With r²SCAN, we obtain for tetragonal Ta3Ni4Sn4 in I-42m an E_form of -0.18 eV atom⁻¹. Calculations on orthorhombic Rh5As4P in Pmc2_1 with r2SCAN+rVV10 yield a magnetization M of 0.00 μ_B/atom. With r2SCAN+rVV10, we obtain for tetragonal Th2IrH3O2 in I4mm a K_0 of 155 GPa. Calculations on tetragonal V2Si in I4/mcm with r²SCAN yield a density ρ of 5.49 g/cm³, a cohesive energy of 5.14 eV atom⁻¹ and a density of states at the Fermi level of 0.824 per eV per atom. In the lab, V2Si (phase not stated) shows a density of 5.48 g/cm³ (288 to 298 K). Calculations on tetragonal Tl3Cu8Co2S8 in I4/mmm with r²SCAN yield a magnetization M of 0.00 μ_B/atom. With r²SCAN, we obtain for orthorhombic TbTiVN4 in Pna2_1 a density ρ of 5.59 g/cm³ and an energy relative to the most stable decomposition products of 147 meV/atom. With r²SCAN, we obtain for the (20-23) face of hexagonal CoIr in P6_3/mmc an E_surf of 2.52 J m-2. Calculations on the (103) face of tetragonal CaFe2Si2 in I4/mmm with r²SCAN yield an E_surf of 1.33 J m-2. Calculations on monoclinic C6H2O2N4Se9S2 in C2 with G0W0@r2SCAN, before the exciton yield a computed E_g (G0W0, no excitonic correction) of 2.40 eV. Calculations on the (110) face of orthorhombic LiO2 in Cccm with r²SCAN yield an E_surf of 0.26 J m-2. With r2SCAN+rVV10, we obtain for monoclinic Mo(NH3)F6 in Cm a G-modulus of 5 GPa and a Young's modulus of 15 GPa. With HSE, we obtain for Hf7Co6Cu2Sb8 in Imm2 a computed E_g^SOC of 1.05 eV. Calculations on cubic WTc2Si in Fm-3m with r²SCAN yield a K_0 of 304 GPa. Calculations on tetragonal CrTe in P4/nmm with r2SCAN+rVV10 yield a highest magnetic moment on any atom of 3.31 Bohr magnetons, a saturation magnetisation μ_0M_s of 0.00 T, an abs((N_↑ − N_↓)/(N_↑ + N_↓)) at E_F of 0.00 % and an energy of the lowest non-ferromagnetic order relative to the ferromagnetic state of -16 meV per magnetic atom. In the lab, CrTe (NiAs type, P63/mmc) shows an ordered moment of 2.45 μB (for Cr). In the lab, CrTe (P63/mmc) shows a saturation magnetisation of 0.302 T (298 K). With r²SCAN, we obtain for tetragonal Zr2Zn2In in P4/mbm (spin-restricted) a density ρ of 7.45 g/cm³, a cohesive energy of 3.73 eV atom⁻¹ and a density of states at the Fermi level of 0.539 per eV per atom. Calculations on trigonal Al4BC in P3m1 with r²SCAN yield a magnetization M of 0.00 μ_B/atom. Calculations on triclinic V4O5F7 in P1 with r2SCAN+U (remark: the magnetic order is undecided) yield a highest magnetic moment on any atom of 0.78 Bohr magnetons, a saturation magnetisation μ_0M_s of 0.18 T and an energy of the lowest non-ferromagnetic order relative to the ferromagnetic state of 0.0 meV per magnetic atom. Calculations on Mn2PdBi2 in Imm2 with r2SCAN+rVV10 yield a density ρ of 9.41 g/cm³, an energy relative to the most stable decomposition products of 127 meV/atom, a cohesive energy of 3.40 eV atom⁻¹ and a density of states at the Fermi level of 0.39 per eV per atom. With r2SCAN+rVV10, we obtain for the (012) face of monoclinic LiGaBr4 in P2_1/c an E_surf of 0.15 J m-2. Calculations on monoclinic RhHfO2(BO3) in P2_1/c with r²SCAN yield a cell volume per atom of 10.0 A^3/atom. With HSE, we obtain for cubic KTl2ScF6 in Fm-3m a computed direct gap E_g^dir of 5.99 eV. With r2SCAN+U+rVV10, we obtain for Co2HfSnO6 in Ibca a highest magnetic moment on any atom of 2.62 Bohr magnetons and an energy of the lowest non-ferromagnetic order relative to the ferromagnetic state of -13 meV per magnetic atom. With r²SCAN, we obtain for Ba2InCrN4 in C2/m a computed direct gap E_g^dir of 0.99 eV. Calculations on orthorhombic Fe4OTe5 in Pmc2_1 with r²SCAN yield an E_form of -0.18 eV atom⁻¹. With r²SCAN, we obtain for tetragonal V3Mn4Ga in P4/mmm a magnetization M of 0.53 μ_B/atom. With r²SCAN, we obtain for cubic FeTe2 in Pa-3 a density ρ of 6.97 g/cm³, an energy relative to the most stable decomposition products of 47 meV/atom, a cohesive energy of 3.11 eV atom⁻¹ and a density of states at the Fermi level of 0.46 per eV per atom. When FeTe2 (Pnnm) is measured, the cohesive energy is 3.02 eV per atom (atomization enthalpy at 298 K, from formation enthalpy). When FeTe2 (frohbergite, Pnnm) is measured, the density is 8.057 g/cm³ (calculated from X-ray cell). Calculations on cubic Sc16PtGa6Al9 in Fm-3m with r²SCAN yield a cell volume per atom of 18.9 A^3/atom. With HSE, we obtain for orthorhombic Cs3SI in Pnma a computed energy gap of 2.11 eV. Calculations on triclinic HgThSe4 in P-1 with r2SCAN+rVV10 yield a cell volume per atom of 28.3 A^3/atom. With r2SCAN+U, we obtain for InTiF4 in P21/c a computed direct gap E_g^dir of 2.22 eV. Calculations on orthorhombic Ag6Sn in Cmmm (spin-restricted) with r²SCAN yield a cell volume per atom of 18.1 A^3/atom. Calculations on rhombohedral Pd20Te7 in R-3 with r²SCAN yield a density ρ of 10.80 g/cm³, an energy relative to the most stable decomposition products of 0 meV/atom, a cohesive energy of 3.91 eV atom⁻¹ and a density of states at the Fermi level of 0.47 per eV per atom.